{"compound": "clean (110)-oriented tungsten surface", "system": "one impact of a neutral 75 eV Ar atom, at normal incidence, aiming point 0.1 Å from the center of the largest gap between surface atoms, line of incidence 1.57 and 1.73 Å from two surface W atoms, substrate at 0 K, depths relative to the highest substrate atom, positive into the substrate", "method": "r²SCAN molecular dynamics", "remark": "one trajectory, not a mean", "gain in potential energy (at 22.2 fs) [eV]": 27.44, "gain in potential energy (at 26.7 fs) [eV]": 27.27, "gain in potential energy (at 31.5 fs) [eV]": 51.53, "gain in potential energy (at 74.8 fs) [eV]": 33.08, "gain in potential energy (at 183.5 fs) [eV]": 43.64, "gain in potential energy (at 248.4 fs) [eV]": 37.65}
{"compound": "aminated monoclinic HfO2(001), with 3.8 bridging NH2 and 3.8 bridging OH per nm², then modified (added HCl: 5.7 per nm²)", "system": "recoil ejection of Cl from the surface, kick along the outward normal to the Cl atom, which has no covalent bonds to the surface and lies 0.08 Å below the highest atom, 1.06 nm² cell at 0 K, one trajectory after a recoil of 1.248 eV", "method": "r²SCAN molecular dynamics", "remark": "may be off, as the trajectory didn't conserve energy well", "gain in potential energy (at 20.8 fs) [eV]": 0.14, "gain in potential energy (at 41.8 fs) [eV]": 0.37, "gain in potential energy (at 70.3 fs) [eV]": 0.49, "gain in potential energy (at 104.8 fs) [eV]": 0.57, "gain in potential energy (at 136.3 fs) [eV]": 0.67, "gain in potential energy (at 179.8 fs) [eV]": 0.72}
{"compound": "O/Mo(110) (2×1), θ = 0.5 ML, threefold-hollow adsorption", "system": "one impact of a neutral 25 eV Ar atom, incident along the normal, on a line that passes 0.97 Å from Mo 0.1 Å below the top and 1.70 Å from Mo at the top, slab at 0 K, depths below the host's highest atom, negative above it", "method": "r²SCAN molecular dynamics", "remark": "one trajectory, not a mean", "gain in potential energy (at 1.2 fs) [eV]": -0.04, "gain in potential energy (at 7.1 fs) [eV]": -0.02, "gain in potential energy (at 13 fs) [eV]": 0.24, "gain in potential energy (at 19 fs) [eV]": 1.50, "gain in potential energy (at 25.4 fs) [eV]": 8.24, "gain in potential energy (at 30.2 fs) [eV]": 15.11}
{"compound": "initially bare Cu(111), after adding 9.1 Cl per nm²", "system": "one impact of a neutral 15 eV Ar atom, incident along the normal, aimed at a point 0.1 Å from the middle of the widest gap between the top atoms, on a line that passes 0.09 Å from Cu 0.5 Å below the top and 1.39 Å from Cu 2.5 Å below the top, slab at 0 K, depths below the host's highest atom, negative above it", "method": "r²SCAN molecular dynamics", "remark": "one trajectory, not a mean", "gain in potential energy (at 79.6 fs) [eV]": 6.72, "gain in potential energy (at 98.3 fs) [eV]": 6.15, "gain in potential energy (at 116.6 fs) [eV]": 7.12, "gain in potential energy (at 134.8 fs) [eV]": 7.90, "gain in potential energy (at 175 fs) [eV]": 6.14}